At the PBE level, the La-Au-Zn compound La2AuZn (P4/mmm) shows a formation energy per atom of -0.56 eV/atom.
Measurements on SnS2 (P-3m1) find a formation enthalpy of -40 kcal/mol (298 K). At the PBE+D3(BJ) level, 2H-tin disulfide shows a formation energy per atom of -0.53 eV/atom.
According to PBE, ordered Mg0.5Cd0.5Al0.5In1.5S4 (R3m) has a formation energy per atom of -0.78 eV/atom.
At the PBEsol level, K4ZnCSe (R3m) (remark: doubtful: it includes the strain energy of another functional's geometry) shows a formation energy per atom of -0.01 eV/atom.
At the LAK level, GeSi2N4 (P21/m) (remark: doubtful: it includes the strain energy of another functional's geometry) shows a formation energy per atom of -0.89 eV/atom.
According to MACE-MPA-0 (machine-learned potential), a 2D sheet of 2H-tungsten ditelluride (1 ML) (remark: doubtful: it includes the strain energy of another functional's geometry) has a formation energy per atom of -0.12 eV/atom.
At the PBEsol level, stage-1 C6Li shows a formation energy per atom of -0.05 eV/atom.
At the LAK level, BiSb3Se2Te4 (R3m) (remark: doubtful: it includes the strain energy of another functional's geometry) shows a formation energy per atom of -0.07 eV/atom.